Calculated properties

Within DFT-r2SCAN, Zr at the Nb position (ZrNb) (next to 12 Cr, 3 Nb and 1 W) in trigonal Cr$_8$WNb$_3$ (P3m1) (1 of 9 replaced) is found to have a length of lattice vector a of 4.866 angstrom, a c-axis length of 7.995 angstrom, an average distance from the dopant site to its 16 nearest neighbors of 2.914 angstrom and a change in average atomic volume of 0.681 %.
tetragonal Ga$_{10}$PdSr$_2$ (I4/mmm) was studied in HSE12, where its average DOS within approximately ±0.4 eV of the Fermi level equals 0.204 states/eV per atom.
Within BLYP, a tetragonal YBa$_2$O$_3$F(100) slab (P4/nmm) (6.5 Å thick film) is found to have a specific surface energy of 0.71 J/m².
S substituting for P in Pd2SnP (Pnma) (1 in 8) was studied in DFT-PBEsol, where its energy of substitution equals 0.44 eV.
orthorhombic CoAsO$_4$ (Pnc2) was studied in GW (G0W0 from r²SCAN), where its calculated largest energy gap near the Fermi level equals 2.431 eV and its calculated E$_{gap}$ (HOMO-LUMO) equals 2.431 eV.
Within DFT-r2SCAN, a tetragonal In$_2$PAs(110) slab (P4/mmm) (5.6 Å thick film) is found to have an average distance from each atom to its closest neighbor of 2.707 angstrom, a slab thickness d between the centres of the outermost atoms of 3.527 angstrom and a minimum atomic pair distance r$_{min}$ of 2.630 angstrom.
Within DFT-r2SCAN, hexagonal Zn$_3$Ta (P$\bar{6}$m2) is found to have a cell volume per atom of 15.5 Å³/atom.
Within DFT-PBEsol, monoclinic Sn$_4$PdNi$_2$ (C2/m) is found to have an average DOS within approximately ±0.4 eV of the Fermi level of 0.364 states/eV per atom.